Calculated properties

r²SCAN+rVV10 gives the ligand transfer O* + TiF4 → O-TiF3* + F*, which hands F to a top Al atom (originally bonded to 3 O) on bare amorphous Al2O3 (1.11 nm² cell) (remark: includes a rearrangement of the surface; one patch of a glass that a learned potential made) a d(F–Al) of the new bond in the product of 1.66 angstrom and a d(Ti–O) of the new bond in the product of 1.86 angstrom.